Calculated properties

Sc5IrGa2 (I4/mmm) by DFT-PBEsol => elastic constant C33 111.0 GPa, elastic constant C44 59.30 GPa, Poisson's ratio (Hill average) 0.354, longitudinal speed of sound in a polycrystal 4.682 km/s, transverse speed of sound in a polycrystal 2.228 km/s, elastic Debye temperature 281.9 K
Ti8MgPdZn2 (I4/mmm) by DFT-PBEsol => elastic constant C33 137.6 GPa, elastic constant C44 84.12 GPa, Poisson's ratio (Hill average) 0.335, longitudinal speed of sound in a polycrystal 5.622 km/s, transverse speed of sound in a polycrystal 2.801 km/s, elastic Debye temperature 370.4 K
TaSnSe2 (P63/mmc) by DFT-PBEsol => elastic constant C33 175.9 GPa, elastic constant C44 7.36 GPa, Poisson's ratio (Hill average) 0.332
CdB2C8N8 (P-3m1) by r2SCAN+D3(BJ) => elastic constant C33 31.21 GPa, elastic constant C44 5.28 GPa, Poisson's ratio (Hill average) 0.344
TiNi6Pb (P4/mmm), fixed TiNi6Ge cell by DFT-PBEsol => elastic constant C33 389.8 GPa, elastic constant C44 150.1 GPa, Poisson's ratio (Hill average) 0.322, longitudinal speed of sound in a polycrystal 6.300 km/s, transverse speed of sound in a polycrystal 3.227 km/s, elastic Debye temperature 482.3 K
ZrPd5Zn (P4/mmm) by DFT-PBEsol (remark: doubtful) => elastic constant C33 199.2 GPa
CaMgZnSi2 (I-4m2) by DFT (r2SCAN) => elastic constant C33 139.0 GPa, elastic constant C44 38.81 GPa, Poisson's ratio (Hill average) 0.255, longitudinal speed of sound in a polycrystal 6.069 km/s, transverse speed of sound in a polycrystal 3.481 km/s, elastic Debye temperature 427.8 K
GaAl4P2As3 (I-4m2) by hybrid DFT (HSE06) => elastic constant C33 126.9 GPa, elastic constant C44 61.42 GPa, Poisson's ratio (Hill average) 0.247, Vickers hardness (empirical estimate) 7.288 GPa, longitudinal speed of sound in a polycrystal 6.379 km/s, transverse speed of sound in a polycrystal 3.696 km/s
La3Au3Sb2AsH3 (R3) by DFT-PBEsol => elastic constant C33 97.15 GPa, elastic constant C44 53.24 GPa, Poisson's ratio (Hill average) 0.269, longitudinal speed of sound in a polycrystal 3.891 km/s, transverse speed of sound in a polycrystal 2.186 km/s, elastic Debye temperature 269.4 K
ZnAl2HfN4 (I-42m) by DFT-PBEsol => elastic constant C33 265.8 GPa, elastic constant C44 95.74 GPa, Poisson's ratio (Hill average) 0.322, longitudinal speed of sound in a polycrystal 6.666 km/s, transverse speed of sound in a polycrystal 3.418 km/s, elastic Debye temperature 500.8 K
InAl5As4Bi2 (P3m1) by SOGGA => elastic constant C33 101.2 GPa, elastic constant C44 13.81 GPa, Poisson's ratio (Hill average) 0.357, longitudinal speed of sound in a polycrystal 3.996 km/s, transverse speed of sound in a polycrystal 1.887 km/s, elastic Debye temperature 212.9 K
Ti4MnMoNi2 (P4/mmm) by DFT-PBEsol => elastic constant C33 297.0 GPa, elastic constant C44 38.98 GPa, Poisson's ratio (Hill average) 0.360, longitudinal speed of sound in a polycrystal 6.030 km/s, transverse speed of sound in a polycrystal 2.818 km/s, elastic Debye temperature 396.1 K
Ni3CuAl2 (P3m1) by DFT (LDA) => elastic constant C33 360.9 GPa, elastic constant C44 67.88 GPa, Poisson's ratio (Hill average) 0.338, longitudinal speed of sound in a polycrystal 6.080 km/s, transverse speed of sound in a polycrystal 3.005 km/s, elastic Debye temperature 446.6 K
Nb3Ru4In (R-3m) by DFT-PBEsol => elastic constant C33 353.2 GPa, elastic constant C44 25.68 GPa, Poisson's ratio (Hill average) 0.424, longitudinal speed of sound in a polycrystal 5.168 km/s, transverse speed of sound in a polycrystal 1.881 km/s, elastic Debye temperature 254.6 K
Sc4AuAg2Al (R-3m) by hybrid DFT (HSE06) => elastic constant C33 178.0 GPa, elastic constant C44 37.66 GPa, Poisson's ratio (Hill average) 0.303, longitudinal speed of sound in a polycrystal 4.749 km/s, transverse speed of sound in a polycrystal 2.523 km/s, elastic Debye temperature 309.8 K
BaBiAsO6 (P312) by DFT (r2SCAN) => elastic constant C33 111.7 GPa, elastic constant C44 34.76 GPa, Poisson's ratio (Hill average) 0.315, longitudinal speed of sound in a polycrystal 4.916 km/s, transverse speed of sound in a polycrystal 2.555 km/s, elastic Debye temperature 341.2 K
CoAgCu2Al6 (P3m1) by DFT-PBEsol => elastic constant C33 275.8 GPa, elastic constant C44 72.50 GPa, Poisson's ratio (Hill average) 0.241, longitudinal speed of sound in a polycrystal 6.572 km/s, transverse speed of sound in a polycrystal 3.840 km/s, elastic Debye temperature 516.5 K
COSe (R3m) by vdW-DF2 => elastic constant C33 37.22 GPa, elastic constant C44 2.43 GPa, Poisson's ratio (Hill average) 0.282
BaLaTi2O5 (P4/mmm) by DFT (r2SCAN) => elastic constant C33 212.3 GPa, elastic constant C44 83.11 GPa, Poisson's ratio (Hill average) 0.265, longitudinal speed of sound in a polycrystal 6.744 km/s, transverse speed of sound in a polycrystal 3.813 km/s, elastic Debye temperature 530.0 K
ZnNiN (P4/mmm) by vdW-DF3-opt1 => elastic constant C33 561.2 GPa, elastic constant C44 26.56 GPa, Poisson's ratio (Hill average) 0.381, longitudinal speed of sound in a polycrystal 5.617 km/s, transverse speed of sound in a polycrystal 2.462 km/s, elastic Debye temperature 373.4 K
LaGaB2O6 (R-3), fixed YGaB2O6 cell by DFT-PBEsol => elastic constant C33 205.2 GPa, elastic constant C44 54.01 GPa, Poisson's ratio (Hill average) 0.384, longitudinal speed of sound in a polycrystal 7.264 km/s, transverse speed of sound in a polycrystal 3.153 km/s, elastic Debye temperature 490.6 K
Y4AlS3 (I4/mmm), fixed Y4InS3 cell by DFT (r2SCAN) => elastic constant C33 172.3 GPa, elastic constant C44 35.99 GPa, Poisson's ratio (Hill average) 0.219, longitudinal speed of sound in a polycrystal 5.610 km/s, transverse speed of sound in a polycrystal 3.366 km/s, elastic Debye temperature 387.1 K
Ba2ZrO4 (I4/mmm), fixed Ba2AlO4 cell by DFT-PBEsol => elastic constant C33 340.1 GPa, elastic constant C44 24.61 GPa, Poisson's ratio (Hill average) 0.369
Pd5ZnBi (P4/mmm) by DFT-PBEsol => elastic constant C33 193.4 GPa, elastic constant C44 68.45 GPa, Poisson's ratio (Hill average) 0.352, longitudinal speed of sound in a polycrystal 4.334 km/s, transverse speed of sound in a polycrystal 2.071 km/s, elastic Debye temperature 271.3 K